## rhombohedral CaMgTi₂O₆ in No. 146, neutral vacant O site (Va_O), oxygen-rich environment
r2SCAN meta-GGA results
energy of formation: 6.04 eV

## orthorhombic Sr₂PbO₄(101) surface in No. 55
r2SCAN meta-GGA results
surface energy: 0.84 J/m^2